According to r2SCAN meta-GGA, GdRuB2 in #62 has a magnetization M of 1.66 Bohr magnetons per atom.